TaV2W3 (P4/mmm) by r²SCAN => dNN(V–W) 2.66 angstrom, dNN(Ta–W) 2.77 angstrom
Ra2CeNbO6 (C2/m) by r2SCAN+U => dNN(Nb–O) 2.00 angstrom, dNN(Ce–O) 2.36 angstrom, dNN(Ra–O) 2.90 angstrom
Pt2Bi (C2/m) by r²SCAN => shortest Pt–Pt bond length 2.68 angstrom, dNN(Pt–Bi) 2.77 angstrom
HfTiSbAs (P-6m2) by r²SCAN => dNN(Ti–As) 2.56 angstrom, dNN(Hf–As) 2.65 angstrom, dNN(Ti–Sb) 2.84 angstrom, dNN(Hf–Sb) 2.91 angstrom
ZrAgIn (P-6m2) by r²SCAN => dNN(Ag–In) 2.73 angstrom, dNN(Zr–Ag) 3.04 angstrom, dNN(Zr–In) 3.13 angstrom
Rb3CeF8 (I4/mmm) by r²SCAN => dNN(Ce–F) 2.27 angstrom, dNN(Rb–F) 2.84 angstrom
Ca2NiRh2 (Immm) by r²SCAN => dNN(Ni–Rh) 2.50 angstrom, dNN(Ca–Rh) 2.99 angstrom
Pt6CuIn (P4/mmm) by r²SCAN => dNN(Pt–Cu) 2.73 angstrom, shortest Pt–Pt bond length 2.73 angstrom, dNN(Pt–In) 2.79 angstrom
Mg2Ni2PtZn5 (P4/mbm) by r²SCAN => dNN(Ni–Zn) 2.38 angstrom, dNN(Mg–Ni) 2.53 angstrom, dNN(Pt–Zn) 2.67 angstrom
RbGdAgTe3 (Cmcm) by r2SCAN+rVV10 => dNN(Ag–Te) 2.76 angstrom, dNN(Gd–Te) 3.10 angstrom, dNN(Rb–Te) 3.65 angstrom
CaLaFe2Ge4 (P1) by r²SCAN => dNN(Fe–Ge) 2.38 angstrom, dNN(Ca–Ge) 3.12 angstrom, dNN(La–Fe) 3.17 angstrom
NiPt2Sn4 (C2/m) by r²SCAN => dNN(Ni–Sn) 2.62 angstrom, dNN(Pt–Sn) 2.68 angstrom